{"formula": "YCuAs₂ (yttrium copper arsenide)", "sg": "No. 12", "case": "neutral interstitial oxygen atom, 32 atoms per supercell", "xc": "hybrid DFT (HSE06)", "density of states N(E) averaged over approximately E_F ± 0.4 eV [states/eV per atom]": 0.104}
{"formula": "Ti3In", "sg": "I4/mmm", "case": "(100) surface, 6.0 Å film", "xc": "DFT-PBEsol", "workfunction [eV]": 4.0}
{"formula": "Mn-Fe-Co compound MnFe₃Co", "sg": "No. 8", "case": "(010) surface plane, 7.9-Å-thick slab", "xc": "MACE-MPA-0 (machine-learned potential)", "surface energy γ [J m⁻²]": 2.4}
{"formula": "SnGe₃S₂Te₂", "sg": "No. 6", "xc": "DD-r2SCANH+SOC", "computed largest gap near E_F [eV]": 0.640, "computed HOMO-LUMO gap [eV]": 0.640}
{"formula": "SrTiSi2O7", "sg": "Cmcm", "case": "Sn substituting for Si, 1 in 8", "xc": "WC", "remark": "doubtful: it includes the strain energy of another functional's geometry", "substitution energy [eV]": 5.4}
{"formula": "HfTa2Nb3C6", "sg": "P3m1", "case": "P substituting for C (site 5 of 6), 1 in 24", "xc": "BEEF-vdW", "density of states N(E) averaged over approximately E_F ± 0.4 eV [states/eV per atom]": 0.304}
{"formula": "HgCd₄STe₄", "sg": "No. 82", "xc": "DFT (r2SCAN)", "computed E_gap [eV]": 0.8}
{"formula": "Na₂MnSnSe₄ (sodium manganese tin selenide)", "sg": "No. 82", "case": "neutral sodium vacancy (site 1 of 2), pure-element reservoirs, 32-atom supercell", "xc": "DFT (r2SCAN)", "defect formation energy [eV]": 2.8}
{"formula": "Ba-Sr-Ca compound BaSr₈Ca₄", "case": "(100) thin film, thickness ≈ 7 Å, indices referred to the ordered cell", "xc": "HISS", "workfunction [eV]": 2.6}
{"formula": "Cd₅ZnS₄Se₂", "sg": "No. 25", "xc": "hybrid DFT (HSE06)", "formation energy [eV/atom]": -0.8}
{"formula": "BaSrSbCl", "sg": "No. 160", "xc": "DFT (r2SCAN)", "m_h* (harmonic average over directions) [m₀]": 0.657, "isotropic shear modulus μ (Hill approximation) [GPa]": 10.69, "VRH-averaged elastic modulus E [GPa]": 27.79, "elastic constant C11 [GPa]": 44.25, "elastic constant C12 [GPa]": 21.03, "elastic constant C13 [GPa]": 16.24}
{"formula": "Cs₄RuO₄ (cesium ruthenium oxide)", "sg": "No. 12", "case": "(010) surface plane, 6.6-Å-thick slab", "xc": "MACE-MPA-0 (machine-learned potential)", "surface energy γ [J m⁻²]": 0.2}
{"formula": "BaCoSe₂O₈", "sg": "No. 148", "case": "sulfur at the oxygen position (4-fold site), 1/24 substitution", "xc": "DFT-PBEsol", "remark": "doubtful", "computed largest gap near E_F [eV]": 0.484}
{"formula": "Y₄CSb₂", "sg": "No. 69", "xc": "DFT-PBEsol", "density of states N(E) averaged over approximately E_F ± 0.4 eV [states/eV per atom]": 0.699}
{"formula": "SrAl₄O₇ (strontium aluminum oxide)", "sg": "No. 15", "case": "tellurium at the aluminum position (site 1 of 2), 1/8 substitution", "xc": "DFT (r2SCAN)", "cell spin magnetic moment [μB]": 1}
{"formula": "Ca2LaAl9", "sg": "R-3m", "case": "Hf substituting for Ca, 1 in 8", "xc": "optPBE-vdW", "remark": "doubtful: it includes the strain energy of another functional's geometry", "substitution energy [eV]": 0.7}
{"formula": "Hf₂Co₃Si₄ (hafnium cobalt silicide)", "sg": "No. 14", "xc": "DFT-PBEsol", "cell length a [Å]": 7.232, "b [Å]": 6.718, "cell parameter along the c axis [Å]": 5.126}
{"formula": "WMoSiGe3", "sg": "Amm2", "xc": "r2SCAN+SOC", "density of states N(E) averaged over approximately E_F ± 0.4 eV [states/eV per atom]": 0.180}
{"formula": "Sr₃GeSe₄", "sg": "No. 31", "case": "neutral strontium vacancy (site 1 of 2), 32 atoms per supercell", "xc": "DFT (r2SCAN)", "remark": "doubtful", "computed largest gap near E_F [eV]": 0.863}
{"formula": "La-Au-Ga-Sn compound LaAu₂GaSn", "sg": "No. 129", "xc": "DFT-PBEsol", "remark": "without LO-TO splitting", "highest-frequency Γ mode without LO–TO splitting [1/cm]": 204}
{"formula": "Mo-Ir-Rh-Ga compound MoIr₄Rh₂Ga", "sg": "No. 123", "xc": "DFT-PBEsol", "speed of sound (shear waves, polycrystal) [km/s]": 3.189, "Debye temperature from elastic constants [K]": 438.7}
{"formula": "Mg-Hf-Ir compound MgHfIr₂", "sg": "No. 123", "xc": "HISS", "computed E_gap [eV]": 0.0}
{"formula": "Ba-Sr-Ca compound Ba₃Sr₃Ca", "sg": "No. 176", "case": "(0001) surface plane, 6.9-Å-thick slab", "xc": "hybrid DFT (HSE06)", "remark": "doubtful: it includes the strain energy of another functional's geometry", "surface energy γ [J m⁻²]": 0.3}
{"formula": "Cs₂BaSn₂Te₄ (cesium barium tin telluride)", "sg": "No. 12", "xc": "hybrid DFT (HSE06)", "computed largest gap near E_F [eV]": 1.091, "computed HOMO-LUMO gap [eV]": 1.091}
{"formula": "Ga₃Al₅N₇As", "sg": "No. 8", "case": "magnesium at the gallium position (site 1 of 3), 1/6 substitution", "xc": "hybrid DFT (HSE06)", "remark": "doubtful: the cell isn't fully relaxed", "density of states N(E) averaged over approximately E_F ± 0.4 eV [states/eV per atom]": 0.015}
{"formula": "Heusler MnCo₂Si", "case": "arsenic at the silicon position, 1/8 substitution", "xc": "DFT (LDA)", "remark": "doubtful: the smearing may have much effect on the result", "cell spin magnetic moment [μB]": 40.19}
{"formula": "MgZn₄O₅ (magnesium zinc oxide)", "sg": "No. 71", "case": "(010) surface plane, 4.3-Å-thick slab", "xc": "SevenNet-l3i5 (machine-learned potential)", "surface energy γ [J m⁻²]": 0.6}
{"formula": "Co-Pd-Ni compound CoPd₄Ni₃", "sg": "No. 156", "case": "(112̄0) surface plane, 5.3-Å-thick slab", "xc": "DFT (r2SCAN)", "density of states N(E) averaged over approximately E_F ± 0.2 eV [states/eV per atom]": 1.019, "spin polarization near the Fermi level [%]": -57.28, "largest local magnetic moment (spin contribution) [μB]": 2.194}
{"formula": "Ta2TiSi3C6", "sg": "P3m1", "case": "neutral Si vacancy (site 1 of 3), 36-atom cell, from the pure elements", "xc": "r2SCAN+D3(BJ)", "defect formation energy [eV]": 6.0}
{"formula": "Si6C5Ge", "sg": "P-4m2", "case": "neutral Li interstitial, 48-atom cell", "xc": "DFT (r2SCAN)", "density of states N(E) averaged over approximately E_F ± 0.4 eV [states/eV per atom]": 0.086}
{"formula": "TiS₂ (titanium sulfide)", "sg": "No. 160", "case": "2D sheet, 2 ML", "xc": "r2SCAN+D3(BJ)", "cleaving energy [J m⁻²]": 0.4}
{"formula": "YNi3Zn2", "sg": "Cmmm", "case": "La substituting for Y, 1 in 6", "xc": "DFT-PBEsol", "density of states N(E) averaged over approximately E_F ± 0.4 eV [states/eV per atom]": 0.614}